Computed values

RuMoN2 (No. 156), at a pressure of 15 GPa
functional: DFT-r2SCAN
atomic volume: 10 Å³ per atom

CoTi (No. 187)
functional: DFT-PBE
atomic volume: 14 Å³ per atom

Ca2BaF6 (No. 164), (0001) biaxial strain, ε = +1.6%
functional: PET-OMAD-S+D3(BJ) (machine-learned potential)
atomic volume: 15 Å³ per atom

Zn2SnSiO6 (R3), +3% biaxial strain in the (0001) plane
functional: DFT-PBE
atomic volume: 11 Å³ per atom